Crystal  Space group  Functional  Shear modulus [GPa]  Young's modulus [GPa]  Poisson ratio  Density [g/cm³]  Hydrostatic bulk modulus [GPa]  Universal anisotropy index  expt.
CsAlH₅As₃O₁₂  Cc  r2SCAN meta-GGA  23.9  60.0  0.26  3.73  39.0  0.66  CsAlH5As3O12 (monoclinic): density 3.756 g/cm³ (calculated from X-ray cell)
Zr₃P  P4₂/n  r2SCAN meta-GGA  68.8  175  0.27  6.41  129  0.02  -